Computed values

Within DFT-LDA, RbKGe2H6 [Pm] is found to have a theoretical smallest direct gap of 2.244 eV.
Within vdW-DF-cx, Ba3Nb2TiO9 [P-3m1] is found to have a density of states within about 0.4 eV of the Fermi level of 0.236 states/eV per atom.
Cs2I3BrF2 [I4mm] was studied in HISS, where its volume equals 38.1 Å³/atom.
Ti4GaC2O [P-6m2] was studied in DFT (PBEsol), where its density of states within about 0.2 eV of the Fermi level equals 0.368 states/eV per atom, its shear modulus (Hill average) equals 136.2 GPa, its Young's modulus (Hill average) equals 328.8 GPa, its elastic constant C11 equals 389.0 GPa, its elastic constant C12 equals 90.08 GPa and its elastic constant C13 equals 92.45 GPa.
Within r2SCAN+rVV10, alpha-MoTe2 (shear strain of +2.25% between the [1-100] and [0001] directions) is found to have a mean distance to the nearest neighbour of 2.719 Å, a shortest distance from Mo to its first shell of neighbours of 2.719 Å and a longest distance from Mo to its first shell of neighbours of 2.723 Å.
WTa3Se8 [P-6m2] was studied in HSE06+D3(BJ), where its density of states within about 0.4 eV of the Fermi level equals 0.389 states/eV per atom.
Within r2SCAN meta-GGA, CrNiSi [Pnma] (90° spiral spin structure) (remark: doubtful) is found to have a volume of 12.4 Å³/atom.
Within TM, Sr4Zr3O10 [I4/mmm] (+2% uniaxial strain parallel to [100]) is found to have a theoretical smallest direct gap of 3.517 eV.